Relaxed structures from a DFT study of the reaction O-InMe2* + MeOH → O-InMe(OMe)* + CH4 (co-reactant's ligand exchange; following O-H* + InMe3 → O-InMe2* + CH4; the grafted In is bonded to one O and one OH of the surface) on α-cristobalite SiO2(101) with 4.9 single silanols per nm²

They can include metastable forms, forms that only their symmetry keeps from distorting, and reference structures, such as a clean host or a free molecule. Many lattices were held, and may come from another functional. Learned potentials proposed many of the starting structures, and made any amorphous part.

A slab (2 C, 21 H, 1 In, 65 O and 32 Si atoms), relaxed in r2SCAN+rVV10 with the first 40 atoms held:
121
Lattice="12.8567 0 0 -2.0524 12.6918 0 0 0 25" pbc="T T F"
H 7.08 2.814 6
H 3.353 5.987 6
H -0.375 9.16 6
H 8.755 12.333 6
H 1.73 0.184 6.474
H 10.859 3.357 6.474
H 7.132 6.53 6.474
H 3.405 9.703 6.474
O 5.86 1.102 7.332
O 2.133 4.275 7.332
O 11.262 7.448 7.332
O 7.535 10.621 7.332
Si 6.589 2.542 7.355
Si 2.862 5.715 7.355
Si -0.866 8.888 7.355
Si 8.264 12.061 7.355
Si 2.254 0.294 7.843
O 9.266 0.518 7.774
Si 11.383 3.467 7.843
O 5.539 3.691 7.774
Si 7.656 6.64 7.843
O 1.812 6.864 7.774
Si 3.929 9.813 7.843
O 10.942 10.037 7.774
O 0 2.816 7.898
O 9.129 5.989 7.898
O 5.402 9.162 7.898
O 1.675 12.335 7.898
Si 5.232 0.017 8.345
O 2.383 1.84 8.29
Si 1.505 3.19 8.345
O 11.512 5.013 8.29
Si 10.634 6.363 8.345
O 7.785 8.186 8.29
Si 6.907 9.536 8.345
O 4.058 11.358 8.29
O 7.806 2.577 8.414
O 4.078 5.75 8.414
O 0.351 8.923 8.414
O 9.48 12.096 8.414
Si 9.109 1.72 8.853
O 10.408 2.678 8.867
Si 5.378 4.894 8.857
O 6.681 5.849 8.865
Si 1.651 8.065 8.854
O 2.956 9.02 8.865
Si 10.777 11.236 8.853
O -0.775 12.191 8.866
O 5.222 0.638 9.841
O 1.521 3.847 9.813
O 10.655 7.008 9.822
O 6.958 10.18 9.82
O 10.544 10.654 10.34
O 8.939 1.15 10.36
O 5.194 4.343 10.366
O 1.46 7.487 10.351
O 0.093 2.164 11.235
O 9.189 5.345 11.229
O 5.452 8.522 11.201
Si 6.261 9.923 11.239
Si 4.544 0.424 11.295
Si 0.854 3.597 11.255
Si 9.976 6.762 11.258
O 1.699 11.71 11.301
O 5.246 11.145 11.543
O -0.188 4.794 11.577
O 8.949 7.966 11.587
O 3.586 1.668 11.651
Si 9.42 1.373 11.894
Si 5.651 4.56 11.907
Si 1.914 7.717 11.89
Si 11.05 10.848 11.868
O 3.392 7.112 12.149
O -0.351 10.196 12.056
O 10.888 0.782 12.178
O 7.124 3.951 12.167
O -1.672 12.413 12.24
O 9.492 2.935 12.283
O 5.777 6.131 12.287
O 2.035 9.277 12.267
O 5.749 0.419 12.4
Si 12.455 1.123 12.387
O 2.014 3.658 12.371
Si 8.674 4.322 12.384
O 11.128 6.781 12.395
Si 4.934 7.504 12.361
O 7.39 9.943 12.398
Si 1.165 10.646 12.43
Si -0.403 5.912 12.732
Si 8.723 9.082 12.741
Si 5.037 12.274 12.671
O 8.357 0.562 12.825
Si 3.319 2.795 12.803
O 0.866 6.91 12.828
O 9.985 10.084 12.831
O 4.603 3.791 12.862
O -0.121 1.797 13.842
O 8.922 5.022 13.839
O 5.181 8.259 13.801
O 1.311 11.26 13.884
H 0.805 1.782 14.141
O -0.755 5.181 14.147
H 6.085 8.171 14.142
H 5.093 10.541 14.111
O 4.761 11.456 14.101
O 2.931 2.157 14.222
H 9.837 4.985 14.157
O 8.363 8.348 14.153
H -0.347 4.323 14.316
H 8.721 7.462 14.29
H 3.616 1.595 14.725
H 6.408 1.794 14.765
In 2.74 11.487 15.295
O 4.699 0.819 15.473
C 5.85 1.617 15.695
H 5.538 2.591 16.086
H 3.533 9.082 16.17
H 6.533 1.162 16.423
C 3.269 9.99 16.714
H 4.119 10.325 17.308
H 2.424 9.785 17.371

A slab (2 C, 21 H, 1 In, 65 O and 32 Si atoms), relaxed in r2SCAN+rVV10 with the first 40 atoms held:
121
Lattice="12.8567 0 0 -2.0524 12.6918 0 0 0 25" pbc="T T F"
H 7.08 2.814 6
H 3.353 5.987 6
H -0.375 9.16 6
H 8.755 12.333 6
H 1.73 0.184 6.474
H 10.859 3.357 6.474
H 7.132 6.53 6.474
H 3.405 9.703 6.474
O 5.86 1.102 7.332
O 2.133 4.275 7.332
O 11.262 7.448 7.332
O 7.535 10.621 7.332
Si 6.589 2.542 7.355
Si 2.862 5.715 7.355
Si -0.866 8.888 7.355
Si 8.264 12.061 7.355
Si 2.254 0.294 7.843
O 9.266 0.518 7.774
Si 11.383 3.467 7.843
O 5.539 3.691 7.774
Si 7.656 6.64 7.843
O 1.812 6.864 7.774
Si 3.929 9.813 7.843
O 10.942 10.037 7.774
O 0 2.816 7.898
O 9.129 5.989 7.898
O 5.402 9.162 7.898
O 1.675 12.335 7.898
Si 5.232 0.017 8.345
O 2.383 1.84 8.29
Si 1.505 3.19 8.345
O 11.512 5.013 8.29
Si 10.634 6.363 8.345
O 7.785 8.186 8.29
Si 6.907 9.536 8.345
O 4.058 11.358 8.29
O 7.806 2.577 8.414
O 4.078 5.75 8.414
O 0.351 8.923 8.414
O 9.48 12.096 8.414
Si 9.109 1.72 8.852
O 10.408 2.678 8.867
Si 5.378 4.894 8.856
O 6.681 5.849 8.865
Si 1.651 8.066 8.854
O 2.955 9.02 8.865
Si 10.777 11.236 8.853
O -0.775 12.19 8.866
O 5.224 0.638 9.841
O 1.521 3.844 9.815
O 10.655 7.009 9.822
O 6.955 10.178 9.821
O 10.538 10.655 10.339
O 8.94 1.148 10.358
O 5.195 4.337 10.363
O 1.462 7.487 10.351
O 0.095 2.159 11.237
O 9.188 5.344 11.227
O 5.453 8.521 11.208
Si 6.261 9.923 11.243
Si 4.543 0.42 11.293
Si 0.855 3.592 11.258
Si 9.976 6.761 11.257
O 1.702 11.703 11.294
O 3.582 1.662 11.649
O -0.187 4.788 11.581
O 8.948 7.964 11.589
O 5.247 11.145 11.55
Si 9.422 1.372 11.89
Si 5.654 4.552 11.904
Si 1.916 7.715 11.891
Si 11.05 10.844 11.866
O -0.351 10.19 12.044
O 10.888 0.776 12.175
O 7.127 3.944 12.165
O 3.394 7.11 12.154
O -1.67 12.408 12.243
O 9.5 2.935 12.276
O 5.779 6.124 12.28
O 2.035 9.274 12.272
O 5.745 0.416 12.402
Si 12.455 1.117 12.387
O 2.015 3.65 12.375
Si 8.676 4.319 12.381
O 11.128 6.777 12.394
Si 4.937 7.497 12.364
O 7.392 9.943 12.401
Si 1.163 10.644 12.423
Si -0.403 5.909 12.733
Si 8.724 9.08 12.742
Si 5.038 12.279 12.673
O 8.356 0.568 12.822
Si 3.322 2.788 12.803
O 0.867 6.906 12.826
O 9.988 10.08 12.831
O 4.606 3.784 12.857
O -0.126 1.79 13.843
O 8.924 5.014 13.838
O 5.189 8.237 13.808
O 1.299 11.268 13.874
H 0.799 1.772 14.147
H 6.097 8.152 14.143
H 5.126 10.571 14.14
O 4.765 11.473 14.108
O 2.943 2.15 14.224
H 9.842 4.984 14.151
O -0.758 5.183 14.15
O 8.362 8.347 14.154
H -0.347 4.327 14.323
H 8.727 7.465 14.297
H 3.624 1.586 14.728
H 6.405 1.77 14.766
In 2.733 11.472 15.285
O 4.7 0.801 15.491
C 5.862 1.586 15.703
H 5.566 2.556 16.114
H 3.612 9.074 16.072
H 6.555 1.115 16.413
C 3.273 9.932 16.654
H 2.412 9.644 17.255
H 4.075 10.276 17.306

A slab (2 C, 21 H, 1 In, 65 O and 32 Si atoms), relaxed in r2SCAN+rVV10 with the first 40 atoms held:
121
Lattice="12.8567 0 0 -2.0524 12.6918 0 0 0 25" pbc="T T F"
H 7.08 2.814 6
H 3.353 5.987 6
H -0.375 9.16 6
H 8.755 12.333 6
H 1.73 0.184 6.474
H 10.859 3.357 6.474
H 7.132 6.53 6.474
H 3.405 9.703 6.474
O 5.86 1.102 7.332
O 2.133 4.275 7.332
O 11.262 7.448 7.332
O 7.535 10.621 7.332
Si 6.589 2.542 7.355
Si 2.862 5.715 7.355
Si -0.866 8.888 7.355
Si 8.264 12.061 7.355
Si 2.254 0.294 7.843
O 9.266 0.518 7.774
Si 11.383 3.467 7.843
O 5.539 3.691 7.774
Si 7.656 6.64 7.843
O 1.812 6.864 7.774
Si 3.929 9.813 7.843
O 10.942 10.037 7.774
O 0 2.816 7.898
O 9.129 5.989 7.898
O 5.402 9.162 7.898
O 1.675 12.335 7.898
Si 5.232 0.017 8.345
O 2.383 1.84 8.29
Si 1.505 3.19 8.345
O 11.512 5.013 8.29
Si 10.634 6.363 8.345
O 7.785 8.186 8.29
Si 6.907 9.536 8.345
O 4.058 11.358 8.29
O 7.806 2.577 8.414
O 4.078 5.75 8.414
O 0.351 8.923 8.414
O 9.48 12.096 8.414
Si 9.106 1.72 8.852
O 10.409 2.673 8.868
Si 5.376 4.895 8.864
O 6.685 5.842 8.865
Si 1.646 8.066 8.854
O 2.957 9.013 8.867
Si 10.78 11.239 8.85
O -0.774 12.194 8.865
O 5.291 0.634 9.835
O 1.542 3.824 9.828
O 10.634 6.993 9.831
O 6.974 10.152 9.831
O 1.39 7.514 10.349
O 10.568 10.672 10.345
O 8.908 1.141 10.351
O 5.166 4.374 10.383
O 0.055 2.153 11.205
O 5.534 8.42 11.199
O 1.742 11.634 11.186
Si 4.587 0.346 11.253
Si 0.862 3.559 11.261
O 9.201 5.319 11.265
Si 9.981 6.743 11.283
Si 6.301 9.843 11.257
O 5.252 11.05 11.548
O 3.59 1.57 11.576
O -0.145 4.77 11.605
O 8.966 7.947 11.644
Si 9.381 1.34 11.886
Si 5.615 4.549 11.935
Si 1.893 7.701 11.877
Si 11.065 10.876 11.873
O 3.364 7.058 12.013
O 10.856 0.744 12.136
O 7.094 3.94 12.145
O -0.332 10.235 12.081
O 9.448 2.895 12.3
O 2.033 9.254 12.301
O -1.659 12.444 12.256
O 5.74 0.318 12.41
Si 12.406 1.123 12.357
O 2.01 3.524 12.403
Si 8.643 4.296 12.4
O 5.695 6.091 12.419
O 11.154 6.75 12.393
Si 4.878 7.492 12.372
O 7.415 9.888 12.426
Si 1.204 10.649 12.381
Si 3.341 2.666 12.743
Si 5.042 12.18 12.671
O 8.339 0.498 12.813
Si -0.385 5.889 12.755
O 0.876 6.896 12.847
Si 8.779 9.079 12.797
O 10.005 10.128 12.83
O 4.584 3.692 12.852
O 5.001 8.352 13.736
O -0.229 1.831 13.814
O 1.428 11.413 13.774
O 8.827 4.969 13.869
H 3.17 0.896 14.072
O 3.045 1.858 14.133
H 5.166 10.438 14.068
O 4.789 11.343 14.098
H 0.677 1.791 14.153
H 9.734 5.093 14.179
O -0.712 5.151 14.17
H -0.448 4.226 14.251
O 8.685 8.425 14.272
H 4.192 8.53 14.332
H 8.202 7.596 14.357
O 3.145 9.087 15.294
In 2.803 11.103 15.256
H 5.546 0.672 16.509
H 2.65 7.466 16.47
C 3.245 8.383 16.527
H 4.288 8.111 16.732
C 2.857 12.538 16.829
H 3.902 0.22 17.013
H 2.875 8.972 17.376
H 3.261 12.097 17.738

A slab (2 C, 21 H, 1 In, 65 O and 32 Si atoms), relaxed in r2SCAN+rVV10 with the first 40 atoms held:
121
Lattice="12.8567 0 0 -2.0524 12.6918 0 0 0 25" pbc="T T F"
H 7.08 2.814 6
H 3.353 5.987 6
H -0.375 9.16 6
H 8.755 12.333 6
H 1.73 0.184 6.474
H 10.859 3.357 6.474
H 7.132 6.53 6.474
H 3.405 9.703 6.474
O 5.86 1.102 7.332
O 2.133 4.275 7.332
O 11.262 7.448 7.332
O 7.535 10.621 7.332
Si 6.589 2.542 7.355
Si 2.862 5.715 7.355
Si -0.866 8.888 7.355
Si 8.264 12.061 7.355
Si 2.254 0.294 7.843
O 9.266 0.518 7.774
Si 11.383 3.467 7.843
O 5.539 3.691 7.774
Si 7.656 6.64 7.843
O 1.812 6.864 7.774
Si 3.929 9.813 7.843
O 10.942 10.037 7.774
O 0 2.816 7.898
O 9.129 5.989 7.898
O 5.402 9.162 7.898
O 1.675 12.335 7.898
Si 5.232 0.017 8.345
O 2.383 1.84 8.29
Si 1.505 3.19 8.345
O 11.512 5.013 8.29
Si 10.634 6.363 8.345
O 7.785 8.186 8.29
Si 6.907 9.536 8.345
O 4.058 11.358 8.29
O 7.806 2.577 8.414
O 4.078 5.75 8.414
O 0.351 8.923 8.414
O 9.48 12.096 8.414
Si 9.109 1.72 8.853
O 10.408 2.678 8.867
Si 5.378 4.894 8.856
O 6.681 5.849 8.865
Si 1.651 8.066 8.854
O 2.956 9.02 8.866
Si 10.777 11.237 8.852
O -0.775 12.191 8.867
O 5.224 0.642 9.839
O 1.519 3.846 9.814
O 10.656 7.009 9.823
O 6.957 10.178 9.821
O 10.54 10.652 10.338
O 8.941 1.148 10.359
O 5.195 4.338 10.364
O 1.463 7.488 10.352
O 0.082 2.177 11.243
O 9.181 5.355 11.232
O 5.446 8.529 11.208
Si 6.259 9.928 11.242
Si 4.542 0.429 11.292
Si 0.851 3.606 11.257
Si 9.973 6.769 11.258
O 1.695 11.716 11.293
O 5.249 11.154 11.542
O 3.583 1.674 11.647
O -0.184 4.809 11.576
O 8.95 7.978 11.583
Si 9.419 1.377 11.892
Si 5.651 4.559 11.904
Si 1.915 7.725 11.891
Si 11.048 10.852 11.864
O -0.353 10.199 12.051
O 10.884 0.783 12.185
O 7.123 3.951 12.17
O 3.39 7.117 12.159
O -1.671 12.419 12.226
O 9.496 2.942 12.272
O 5.776 6.131 12.276
O 2.036 9.286 12.262
O 5.744 0.423 12.399
Si 12.452 1.126 12.389
O 2.012 3.664 12.372
Si 8.673 4.325 12.384
O 11.123 6.787 12.397
Si 4.935 7.504 12.365
O 7.387 9.948 12.402
Si 1.162 10.653 12.422
Si -0.404 5.924 12.733
Si 8.723 9.09 12.74
Si 5.035 12.283 12.669
O 8.351 0.574 12.825
Si 3.317 2.799 12.8
O 0.862 6.925 12.83
O 9.984 10.094 12.831
O 4.601 3.795 12.861
O -0.12 1.785 13.849
O 8.924 5.017 13.841
O 5.188 8.243 13.81
O 1.305 11.271 13.875
H 0.809 1.775 14.141
O -0.755 5.193 14.148
H 6.097 8.161 14.141
H 5.114 10.565 14.13
O 4.758 11.47 14.102
O 2.929 2.16 14.219
H 9.841 4.983 14.155
O 8.365 8.352 14.151
H -0.328 4.347 14.33
H 8.738 7.473 14.295
H 3.611 1.593 14.719
H 6.632 1.512 15.149
In 2.735 11.477 15.288
O 4.684 0.806 15.468
C 5.791 1.604 15.851
H 5.48 2.655 15.859
H 3.622 9.083 16.085
C 3.255 9.935 16.661
H 6.151 1.347 16.856
H 2.376 9.634 17.23
H 4.031 10.28 17.343

A slab (2 C, 21 H, 1 In, 65 O and 32 Si atoms), relaxed in r2SCAN+rVV10 with the first 40 atoms held:
121
Lattice="12.8567 0 0 -2.0524 12.6918 0 0 0 25" pbc="T T F"
H 7.08 2.814 6
H 3.353 5.987 6
H -0.375 9.16 6
H 8.755 12.333 6
H 1.73 0.184 6.474
H 10.859 3.357 6.474
H 7.132 6.53 6.474
H 3.405 9.703 6.474
O 5.86 1.102 7.332
O 2.133 4.275 7.332
O 11.262 7.448 7.332
O 7.535 10.621 7.332
Si 6.589 2.542 7.355
Si 2.862 5.715 7.355
Si -0.866 8.888 7.355
Si 8.264 12.061 7.355
Si 2.254 0.294 7.843
O 9.266 0.518 7.774
Si 11.383 3.467 7.843
O 5.539 3.691 7.774
Si 7.656 6.64 7.843
O 1.812 6.864 7.774
Si 3.929 9.813 7.843
O 10.942 10.037 7.774
O 0 2.816 7.898
O 9.129 5.989 7.898
O 5.402 9.162 7.898
O 1.675 12.335 7.898
Si 5.232 0.017 8.345
O 2.383 1.84 8.29
Si 1.505 3.19 8.345
O 11.512 5.013 8.29
Si 10.634 6.363 8.345
O 7.785 8.186 8.29
Si 6.907 9.536 8.345
O 4.058 11.358 8.29
O 7.806 2.577 8.414
O 4.078 5.75 8.414
O 0.351 8.923 8.414
O 9.48 12.096 8.414
Si 9.109 1.721 8.853
O 10.408 2.678 8.867
Si 5.378 4.894 8.856
O 6.681 5.849 8.866
Si 1.651 8.066 8.854
O 2.956 9.02 8.866
Si 10.777 11.237 8.852
O -0.775 12.19 8.867
O 5.224 0.641 9.839
O 1.519 3.846 9.814
O 10.656 7.008 9.823
O 6.955 10.178 9.821
O 10.539 10.654 10.339
O 8.941 1.151 10.361
O 5.193 4.34 10.364
O 1.462 7.487 10.351
O 0.087 2.169 11.24
O 9.184 5.35 11.23
O 5.448 8.527 11.209
Si 6.259 9.927 11.242
Si 4.542 0.426 11.291
Si 0.852 3.6 11.256
Si 9.974 6.765 11.257
O 1.697 11.712 11.291
O 5.248 11.152 11.546
O 3.582 1.67 11.646
O -0.187 4.799 11.577
O 8.949 7.972 11.584
Si 9.419 1.377 11.895
Si 5.649 4.558 11.905
Si 1.913 7.721 11.89
Si 11.047 10.85 11.866
O -0.353 10.197 12.049
O 10.885 0.784 12.187
O 7.122 3.95 12.168
O 3.39 7.115 12.158
O -1.674 12.415 12.236
O 9.494 2.941 12.28
O 5.775 6.13 12.282
O 2.034 9.282 12.263
O 5.744 0.422 12.398
Si 12.453 1.125 12.39
O 2.012 3.659 12.372
Si 8.671 4.325 12.384
O 11.123 6.781 12.397
Si 4.934 7.503 12.366
O 7.388 9.945 12.402
Si 1.162 10.651 12.421
Si -0.405 5.917 12.732
Si 8.723 9.085 12.74
Si 5.034 12.283 12.671
O 8.351 0.573 12.827
Si 3.317 2.794 12.8
O 0.862 6.918 12.828
O 9.985 10.088 12.831
O 4.601 3.791 12.861
O -0.117 1.792 13.846
O 8.92 5.022 13.84
O 5.186 8.244 13.81
O 1.305 11.272 13.872
H 0.812 1.78 14.139
O -0.754 5.186 14.149
H 6.094 8.162 14.143
H 5.116 10.566 14.131
O 4.758 11.47 14.104
O 2.928 2.152 14.218
H 9.837 4.989 14.154
O 8.367 8.345 14.151
H -0.339 4.332 14.32
H 8.721 7.456 14.28
H 3.608 1.582 14.716
H 6.666 1.445 15.283
In 2.732 11.467 15.289
O 4.68 0.795 15.467
H 5.484 2.648 15.819
C 5.769 1.593 15.899
H 3.577 9.051 16.069
C 3.266 9.92 16.651
H 6.032 1.39 16.945
H 2.407 9.656 17.268
H 4.085 10.25 17.289
